{"formula": "YScPd4Cu2", "sg": "Cmmm", "xc": "SevenNet-l3i5 (machine-learned potential)", "energy of mixing from ScPd2Cu and YPd2Cu in the I4/mmm structure [meV/atom]": 7.012}